First-principles data

hybrid DFT (HSE06) run on Si vacancy near the SiO2/relaxed Si0.5Ge0.5(001) interface, distance into Si0.5Ge0.5 from interface 2: 8.9 Å, first coordination shell of 2 Ge and 2 Si (remark: one site in one model) finished: net spin moment (charge state 0) = 2 μB, shortest distance across the vacancy, Ge-Ge (charge state 0) = 3.07 Å, largest Hirshfeld spin of one atom, on Si (charge state 0) = 0.47 μB
hybrid DFT (HSE06) run on Si dangling bond (backed by three C) with added OH near the interface of Al2O3 on 4H-SiC(0001), 0.9 Å deep in 4H-SiC, interface 1, Si-face (0001) 4H-SiC/Al2O3 (remark: one site in one model; the passivant also bonds to other atoms; its depth differs with its charge) finished: net spin moment (charge state 0) = 0.00 μB